Computed values

formula & system & method & remark & log10 of the uptake rate on TiN(100) over that on SiO2 (150 °C) \\
\hline
TiN(100) (bare) versus OH-terminated a-SiO$_{2}$ at 4.1 per nm² & initial uptake of tricarbonyl(trimethylenemethane)ruthenium after the inhibitor methanethiol (100 Pa; a layer with a one-molecule gap in each cell wherever it stays), precursor pressure of 10 Pa & transition-state theory on optB88-vdW//r2SCAN+rVV10 (no better than guessing on published processes) & r2SCAN+rVV10 missed its lab check on sticking probabilities; first steps on ideal surfaces, not a film's selectivity; one patch of a glass that a learned potential made; the reference surface relaxed to a lower form; the slab has a lower form; this approach missed its lab check on selectivity; uptake on TiN(100) is rough & -17.6 \\